Computed values

PBEsol on HSE06 bands+SOC predicts that HP3-SiS2 (+1.6% biaxial strain in the (100) plane) has a 300 K electron mobility averaged over x, y and z of 106.8 cm²/Vs, a directionally averaged electron mobility in the plane of the applied strain at T = 300 K of 112.4 cm²/Vs, a μe,⊥(300 K) along the strain-plane normal of 95.77 cm²/Vs, a p-type carrier mobility at 300 K (orientational average) of 21.69 cm²/Vs, a mean in-plane hole mobility at 300 K (plane of strain) of 18.66 cm²/Vs and a μh,⊥ (⊥ to strained plane, T = 300 K) of 27.76 cm²/Vs.

optB88-vdW gives CuInSnS4 (space group #82) a C13 of 30.12 GPa, a C33 of 55.41 GPa, a C44 of 27.36 GPa, a νH of 0.382, an isotropic aggregate VP of 3.369 km s⁻¹ and a speed of sound (shear waves, polycrystal) of 1.472 km s⁻¹.

rVV10 predicts that TaPd2 (space group #71) (-2.25% uniaxial strain along [001]) has a calculated electronic band gap of 0.00 eV.

HSE12s gives Ti6TaMoGe4 (space group #12) a calculated electronic band gap of 0.00 eV.

SevenNet-l3i5 (machine-learned potential) gives SrCuCl4 (space group I4/mcm) (remark: not the ground state; without LO-TO splitting) an ω_max(Γ) of 268 cm⁻¹.

r²SCAN predicts that MgMn2Hg2Te5 (space group Imm2) (remark: not the ground state) has a ΔHf of -0.52 eV/atom.

HSE06 gives Na2GaF5 (space group P4/mmm) (remark: without LO-TO splitting) an ω_max(Γ) of 627 cm⁻¹.

SevenNet-l3i5 (machine-learned potential) gives YCo2SiAs (space group #107) (remark: without LO-TO splitting) an ω_max(Γ) of 358 cm⁻¹.